ZrI4 (P2/c): theory against experiment

### Density
| source | value | notes |
|---|---|---|
| PBE+D3(BJ) | 4.997 g/cm³ | calculated |
| r²SCAN+D3(BJ) | 4.809 g/cm³ | calculated |
| experiment | 4.793 g/cm³ | monoclinic |